Computed values

1. Au [Fm-3m], interstitial C at the coherent twin boundary on (111), relative to its lowest site in the bulk: r²SCAN (VASP) (remark: not checked against measurements) relative energy of the site adjacent to 6 gold atoms at a distance of 1.1 Å from the middle of the fault -0.031 eV, relative energy of the site adjacent to 4 gold atoms at a distance of 1.8 Å from the middle of the fault -0.081 eV, relative energy of the site adjacent to 4 gold atoms at a distance of 3.0 Å from the middle of the fault -0.036 eV, relative energy of the site adjacent to 4 gold atoms at a distance of 4.2 Å from the middle of the fault -0.004 eV, relative energy of the site adjacent to 6 gold atoms at a distance of 6.0 Å from the middle of the fault 0.214 eV
2. indium phosphide [F-43m], Fe substituting for In at the (111) coherent twin boundary, rotational twin, q = 0, referenced to the corresponding bulk site: PBEsol on rescaled r²SCAN geometries (VASP) (remark: not checked against measurements) site energy E_site in hexagonal (ABA) stacking at a distance of 1.3 Å from the central plane of the fault in the anion-face direction -0.008 eV, relative energy of the site with local cubic stacking 2.1 Å from the fault midplane on the cation-face side 0.007 eV
3. Mo [Im-3m], solute Pt on the (110) surface, unreconstructed, with the step along [1-11], on the vicinal (5 4 -1) surface with terraces 11.5 Å wide, one Pt per 8.1 Å of step, relative to Pt in place of a top-layer Mo atom in the terrace's middle: DFT (PBEsol) (remark: not checked against measurements) substitutional site energy at a step-edge Mo position -0.21 eV, relative energy of the solute on a first-layer Mo lattice site at the base of the step 0.54 eV, site energy as a step-attached adatom (extra Mo atom referenced to the bulk) 0.08 eV, site energy of the solute adsorbed on the terrace, with a bulk reservoir for the extra molybdenum atom 0.52 eV